Calculated properties

crystal & system & method & remark & free surface segregation energy of an interstitial solute relative to bulk Al, solute left in place on cleaving (< 0 when bound) [eV] \\
\hline
O at the Σ5 (210)[001] symmetric tilt grain boundary in fcc Al & one solute atom per 0.89 nm² & r²SCAN & not checked against measurements & -0.51 \\